With PET-MAD-S 1.6 (machine-learned potential), we obtain for orthorhombic Cd3SeTe2 in Imm2, No. 44 (ε_biax = -1.5% in the (010) plane) a volume per atom of 32.5 Å^3/atom.

Calculations on rhombohedral yttrium orthoaluminate (YAlO3) in R32, No. 155 (+1.2% axial strain in the [1-100] direction) with PBE yield a calculated band gap of 4.17 eV.

With CHGNet 0.3.0 (machine-learned potential), we obtain for hexagonal Mn3Fe3Ge2 in P-6m2, No. 187 (-4.5% axial strain in the [0001] direction) a strain energy per atom of 7.803 meV atom⁻¹ and a longitudinal stress in uniaxial tension (+) or compression (−) of -4.632 GPa.

Calculations on trigonal Cd3Zn3S5Se in P3m1, No. 156 with PBEsol (remark: doubtful) yield a static ε_r of 9.8.